| compound | symmetry | system | theory | remark | energy of substitution [eV] |
|---|---|---|---|---|---|
| orthorhombic ZrIBr2 | Amm2, orthorhombic | Se_{Br} (site 1 of 3), on 1 of 16 sublattice sites | HSE06+D3(BJ) | doubtful: it includes the strain energy of another functional's geometry | 0.58 |
| orthorhombic K2TiO3 | Cmcm, orthorhombic | vanadium-on-Ti substitution, on 1 of 6 sublattice sites | PBEsol | - | 2.10 |
| rock-salt PbSe | - | Ru_{Pb}, on 1 of 16 sublattice sites | LDA | doubtful: it includes the strain energy of another functional's geometry | 3.43 |
| 1T-NbS2 | P-3m1 | Sb substituting for S, 1 in 18 | SCAN+rVV10 | doubtful: it includes the strain energy of another functional's geometry | 2.01 |
| cubic V6IrNi | Pm-3, cubic | Cu_{Ir}, on 1 of 4 sublattice sites | MACE-MPA-0 (machine-learned potential) | - | 2.39 |
| TiHf2TaSe8 | P2/m | Bi substituting for Hf (site 1 of 2), 1 in 4 | PET-OMat-S (machine-learned potential) | doubtful: it includes the strain energy of another functional's geometry | 4.22 |
| monoclinic ordered GeSb2S1.5Te2.5 | Cm, monoclinic | Se_{S} (site 1 of 3), on 1 of 9 sublattice sites | HSE06 | doubtful: it includes the strain energy of another functional's geometry | -0.13 |
| Sc4Sb2AsTe | P2/m | Ge substituting for As, 1 in 4 | HSE06 | - | 1.16 |
| cubic Ba2Ir3O9 | I23, cubic | Fe_{Ir}, on 1 of 6 sublattice sites | r²SCAN | - | -1.40 |
| rhombohedral La2Rh3Ge | R-3m, rhombohedral | As_{Ge}, on 1 of 4 sublattice sites | PET-MAD-S 1.6 (machine-learned potential) | - | -0.12 |
| rhombohedral BiRu2AlO6 | R3, rhombohedral | In_{Al}, on 1 of 4 sublattice sites | r²SCAN | doubtful | 3.38 |
| hexagonal NbAu2 | P6/mmm, hexagonal | Ti_{Au}, on 1 of 18 sublattice sites | MS0 | doubtful: it includes the strain energy of another functional's geometry | 0.50 |